Calculated properties

- Sn2Ag3Li3 (Pmm2): PBE electronic DOS in a window of about ±0.2 eV centered on the Fermi energy 0.265 states/eV per atom, G_H 24.95 GPa, VRH Young's modulus 64.50 GPa
- HgSiAsBi (R3m): LDA electronic DOS in a window of about ±0.2 eV centered on the Fermi energy 0.543 states/eV per atom, Fermi velocity averaged over the Fermi surface 3.546 10⁵ m/s
- SnCdSTe (R3m): PBE (remark: doubtful) electronic DOS in a window of about ±0.2 eV centered on the Fermi energy 0.079 states/eV per atom
- rutile niobium dioxide, P = 4 GPa: PBE electronic DOS in a window of about ±0.2 eV centered on the Fermi energy 0.523 states/eV per atom